We ran hybrid DFT (HSE06) on the Be_Sn defect in cassiterite (tin dioxide) (remark: the host's gap may be too narrow) and found that its trap level Et − Ev (+2/+1) is 1.01 eV.

When the Ga_As defect in cubic gallium arsenide (total spin moment of 1 μB in the -1 charge state and 0 μB in the -2 charge state) is calculated with DD-r²SCAN, the trap level Et − Ev (-1/-2) is 0.75 eV and the trap depth Ec − Et (-1/-2) is 0.60 eV.

When the W_Hf–Al_Zr center in ordered Hf0.5Zr0.5O2 in #7 (alloy with ordered site occupancies, energetically preferred defect structure taken separately for each charge) is calculated with DFT (r2SCAN) (remark: its two charges lie on unlike sites or axes; not checked against measurements), the trap level Et − Ev (+1/0) is 2.73 eV, the shift per unit pressure of the (+1/0) defect level measured from the valence band edge, ET − EV is -5 meV/GPa and the pressure coefficient of EC − ε(+1/0) is 18 meV/GPa.

We ran DD-r²SCAN on the S_C–Mg_C center in cubic diamond (carbon) (lowest-energy configuration for each charge state) (remark: the spin is unsure) and found that its trap level Et − Ev (+2/+1) is 0.46 eV, its shift per unit pressure of the (+2/+1) defect level measured from the valence band edge, ET − EV is -8 meV/GPa and its pressure coefficient of EC − ε(+2/+1) is 13 meV/GPa.

When the Mg_Ga–Li_Ga center in wurtzite gallium nitride (total spin moment of 1 μB in the -2 charge state and 0 μB in the -3 charge state) is calculated with DFT (r2SCAN) (remark: the pair isn't bound at some charges; this method missed its lab check), the trap level Et − Ev (-2/-3) is 1.45 eV and the trap depth Ec − Et (-2/-3) is 0.91 eV.

When Ga on Mg's site in MgO in Fm-3m (net spin 0 μB at charge +1 and 1 μB at charge 0) is calculated with DD-r²SCAN (remark: one charge is never the lowest (negative U)), the trap level Et − Ev (+1/0) is 7.31 eV and the trap depth Ec − Et (+1/0) is 1.31 eV.

We ran r²SCAN with HSE06 band edges on the Mn_Zn defect in ordered ZnSe0.25S0.75 in #215 (alloy with ordered site occupancies) (remark: not converged with the cell's size; less sure for a partly filled d or f shell; the host's gap may be too narrow; this method missed its lab check) and found that its trap level Et − Ev (+1/0) is 0.12 eV and its trap depth Ec − Et (+1/0) is 2.91 eV.

When the Na_Al defect in ordered In0.5Al0.5P in #115 is calculated with hybrid DFT (HSE06), the trap level Et − Ev (0/-1) is 0.29 eV, the trap depth Ec − Et (0/-1) is 1.98 eV, the trap level Et − Ev (-1/-2) is 0.67 eV and the trap depth Ec − Et (-1/-2) is 1.60 eV.

We ran DFT (r2SCAN) on the V_B–Si_B center in boron nitride (BN) in #216 (lowest-energy configuration for each charge state) (remark: not checked against measurements) and found that its trap level Et − Ev (-1/-2) is 2.44 eV, its shift per unit pressure of the (-1/-2) defect level measured from the valence band edge, ET − EV is 6 meV/GPa and its pressure coefficient of EC − ε(-1/-2) is -3 meV/GPa.

When the Sc_Al defect in Al7BN8 in #8 (atomically ordered alloy, substitution at the 4b Wyckoff site, 4 neighbouring N atoms, average site–N distance 1.90 Å) is calculated with DD-RSH-CAM (remark: less sure for a partly filled d or f shell; a charge may not be stable; the carriers may be the host's own), the trap level Et − Ev (-2/-4) is 5.79 eV and the trap depth Ec − Et (-2/-4) is 0.11 eV.

When the Cu_i–B_Si center in α-quartz silica (net magnetization 1 μB (q = -1), 0 μB (q = -2), metastable geometry for q = -1) is calculated with HISS (remark: it has rearranged away from the named sites; one charge is never the lowest (negative U); this method missed its lab check), the trap level Et − Ev (-1/-2) is 5.48 eV and the trap depth Ec − Et (-1/-2) is 3.49 eV.

When the Ce_Sc defect in C-type scandium oxide (site 8a, first coordination shell 6 × O, average site–O distance 2.12 Å) is calculated with r²SCAN with HSE06 band edges (remark: less sure for a partly filled d or f shell; the host's gap may be too narrow; not checked against measurements), the trap level Et − Ev (+1/0) is 3.53 eV and the trap depth Ec − Et (+1/0) is 2.16 eV.